{"compound": "Si2N2O", "space_group": "Cmc21", "system": "cleavage on the (110) plane, sinoite structure, axes c < b < a, cut between atomic planes 1.47 Å apart, with N outermost on both sides", "method": "r²SCAN", "decohesion energy without relaxation at a separation of 0.15 Å beyond the equilibrium interplanar spacing [J m⁻²]": 0.239, "decohesion energy without relaxation at a separation of 0.3 Å beyond the equilibrium interplanar spacing [J m⁻²]": 0.777, "decohesion energy without relaxation at a separation of 0.45 Å beyond the equilibrium interplanar spacing [J m⁻²]": 1.431, "decohesion energy without relaxation at a separation of 0.6 Å beyond the equilibrium interplanar spacing [J m⁻²]": 2.100, "decohesion energy without relaxation at a separation of 0.8 Å beyond the equilibrium interplanar spacing [J m⁻²]": 2.924, "decohesion energy without relaxation at a separation of 1.05 Å beyond the equilibrium interplanar spacing [J m⁻²]": 3.779}